{"formula": "Cu2Zn3", "sg": "P-3m1", "xc": "DFT-r2SCAN", "states at the Fermi level per eV per atom of its element (Cu 3d)": 0.070, "states at the Fermi level per eV per atom of its element (Zn 3d)": 0.008}